Calculated properties

ZrPt₃ deposited on SiGe(110) by DFT (r2SCAN) => interface energy 0.32 J/m²
ErSb deposited on 6H-SiC(0001̄) by DFT (r2SCAN) => interface energy 1.65 J/m²
ZrGa on GaN(0001) by DFT (r2SCAN) => interface energy 0.50 J/m²
PtSi deposited on SiGe(110) by DFT (r2SCAN) => interface energy 0.86 J/m²
NbZn₃ deposited on c-BN(001) by DFT (r2SCAN) => interface energy 4.23 J/m²
Au2Bi on AlGaN2(0001) by DFT (r2SCAN) => interface energy 1.02 J/m²
RhPb₂ deposited on 4H-SiC(0001) by DFT (r2SCAN) => interface energy 1.14 J/m²
IrO₂ deposited on ZnTe(110) by DFT (r2SCAN) => interface energy -0.93 J/m²
Er on ZnSe(110) by DFT (r2SCAN) => interface energy -4.44 J/m²
Zr₃Si₂ deposited on Si(001), with interfacial C by DFT (r2SCAN) => interface energy 0.70 J/m²
NbTe₂ deposited on Si(110) by DFT (r2SCAN) => interface energy 1.01 J/m²
WSi₂ deposited on c-BN(110) by DFT (r2SCAN) => interface energy 4.41 J/m²
TaIr deposited on Cd₂SeTe(110) by DFT (r2SCAN) => interface energy 1.21 J/m²
LaPt₂ deposited on CdTe(001) by DFT (r2SCAN) => interface energy -0.04 J/m²
Ti2Ga3 on β-Ga2O3(001) by DFT (r2SCAN) => interface energy -0.13 J/m²
Cr₃Si deposited on Si(001), with interfacial P by DFT (r2SCAN) => interface energy 1.69 J/m²